crystal & case & method & remark & average inverse relaxation time for phonon-defect scattering at 1 THz (force-constant change ΔK only) [ns⁻¹] \\
\hline
monoclinic gallia & Cr substituting for Ga (Cr$_{\mathrm{Ga}}$), octahedral Ga site, charge state +1, 2 unpaired electrons, no free-carrier scattering, 1×10²⁰ cm⁻³ & r2SCAN + T-matrix and Boltzmann transport & this method missed its lab check on dopants that give free carriers; the defect's scattering is probably a little low; leaves out scattering by the defect's spin or reorientation; the change in the bonds probably reaches beyond the atoms calculated; the longest shear waves are probably too slow & 0.38 \\